DFT results

With r2SCAN meta-GGA, we obtain for Al₂CoFe₃ (P3̄m1, no. 164) a volume of 11.9 Å³/atom. Calculations on Os₅Re₂B₄ (R3m, no. 160) with GGA-PBE yield a density of 17.78 g/cm³, a cohesive energy of 7.70 eV/atom and a states at Fermi level of 0.42 per eV per atom. Calculations on AuCoCs₂F₆ (I4/mmm, no. 139) with r2SCAN+U yield a density of 6.05 g/cm³ and an energy above competing phases of 71 meV/atom. Calculations on RhNa₂P (P4/nmm, no. 129) with r2SCAN meta-GGA yield a calculated band gap of 0.00 eV. With GGA-PBE, we obtain for Fe₂YGe₂ (I4/mmm, no. 139) a density of 7.05 g/cm³, an energy above competing phases of -28 meV/atom, a cohesive energy of 4.77 eV/atom and a states at Fermi level of 0.49 per eV per atom. Calculations on HP-SnPdLa with r2SCAN meta-GGA yield a magnetic moment of 0.00 μB/atom. With r2SCAN+U, we obtain for Fe₄SrBaO₈ (P312, no. 149) a magnetic moment of 0.00 μB/atom. Calculations on Rh₃Ti₃As₂Te (Imm2, no. 44) with r2SCAN meta-GGA yield a volume of 17.7 Å³/atom. Calculations on InMgSc (P3m1, no. 156) with r2SCAN meta-GGA yield a shear modulus of 27 GPa and a Young's modulus of 71 GPa. Calculations on LuCu5S4 (P-1) (no spin) with GGA-PBE yield a calculated band gap of 1.08 eV. Calculations on (C₄H₄N₂)(C₂I₂) (C2/m, no. 12) with r2SCAN+D4 yield a density of 2.68 g/cm³ and an energy above competing phases of 529 meV/atom. With r2SCAN meta-GGA, we obtain for ThLaS₂ (R3̄m, no. 166) a bulk modulus of 102 GPa. With the free ion's multiplets, we obtain for EuOF (R-3m) a free f ion's effective moment at 300 K of 3.1 μB. With r2SCAN+rVV10, we obtain for β-AuSe (C2/m) a density of 10.00 g/cm³, an energy above competing phases of 30 meV/atom, a cohesive energy of 3.32 eV/atom and a states at Fermi level of 0.14 per eV per atom. Calculations on trivanadium heptoxide (V₃O₇) (P2₁/m, no. 11) with r2SCAN+U yield a formation energy of -2.30 eV/atom. Experimentally, V3O7 (C2/c) has a formation enthalpy of -2327.9 kJ/mol (298 K). Calculations on BiLaI₆ (P6̄, no. 174) with r2SCAN+rVV10 yield a density of 5.64 g/cm³, an energy above competing phases of 65 meV/atom and a cohesive energy of 3.02 eV/atom. Calculations on H₃O₅KS (Pna2₁, no. 33) with r2SCAN+rVV10 yield a density of 2.26 g/cm³, an energy above competing phases of 30 meV/atom and a cohesive energy of 4.01 eV/atom. Calculations on Ca₂Ge₃O₈ (C2/m, no. 12) with HSE06 hybrid DFT yield a formation energy of -2.23 eV/atom. Calculations on Os₂SrO₆ (R32, no. 155) with r2SCAN linear response, Monte Carlo yield a Néel temperature by linear response of 822 K. Calculations on Mn₂NdBaO₆ (P4/mmm, no. 123) with r2SCAN meta-GGA yield a density of 6.92 g/cm³, an energy above competing phases of 10 meV/atom and a states at Fermi level of 0.10 per eV per atom. With r2SCAN+D4 with independent particles and HSE06's gap, where absorption reaches 1 per μm, we obtain for As2O3 (Fdd2) (gap: HSE06, wavelength: 589, thickness: 500) (remark: by direct transitions alone, 0.28 eV above the indirect gap) a photon energy at which absorption reaches 1 per μm of 5.34 eV. Calculations on MgGd₂Si₂ (P4/mbm, no. 127) with GGA-PBE yield a volume of 22.3 Å³/atom. With r2SCAN meta-GGA, we obtain for FeMnGe (P4/nmm, no. 129) a largest atomic moment of 3.28 μB, a magnetisation of 1.58 T, a size of the spin polarisation at Fermi level of 15 % and a lead of parallel spins over the best other order of 12 meV per magnetic atom. Calculations on Pt₂NiV (I4/mmm, no. 139) with r2SCAN meta-GGA yield a density of 15.49 g/cm³, a cohesive energy of 5.66 eV/atom and a states at Fermi level of 0.62 per eV per atom. With r2SCAN meta-GGA, we obtain for InLuLi (P6₃/mmc, no. 194) a magnetic moment of 0.00 μB/atom. Calculations on Bi₂HgCs₄ (R3̄m, no. 166) with r2SCAN+rVV10 yield a formation energy of -0.53 eV/atom. With r2SCAN+rVV10, we obtain for BeMgPH (P3m1, no. 156) a volume of 12.0 Å³/atom. With r2SCAN meta-GGA, we obtain for tetragonal Ni₁₂P₅ a magnetic moment of 0.00 μB/atom. With GGA-PBE, we obtain for Ag2MgHfO4 (C2/m) a formation energy of -2.00 eV/atom. With r2SCAN+U, we obtain for FeMg₄O₅ (R3̄m, no. 166) a density of 4.08 g/cm³ and an energy above competing phases of 9 meV/atom. Calculations on TcMnNiO₄ (Imma, no. 74) with r2SCAN+U yield a volume of 11.4 Å³/atom. Calculations on AlMo₄VC₄ (R3m, no. 160) (spin polarization neglected) with r2SCAN meta-GGA yield a density of 7.60 g/cm³, a cohesive energy of 6.36 eV/atom and a states at Fermi level of 0.40 per eV per atom.